With r2SCAN meta-GGA, we obtain for CaLiSi2 (Pnma) an unscreened free-carrier plasma energy ħω_p of 2.86 eV, an unscreened plasma energy (minimum over polarisation directions) of 2.07 eV, an energy of the lowest-lying plasmon of 13.72 eV, a fraction of incident sunlight absorbed by an opaque specimen of 61 %, a luminous transmittance of a 10 nm thick film of 40 % and a width of the energy range where the principal components of Re ε differ in sign of 0.00 eV.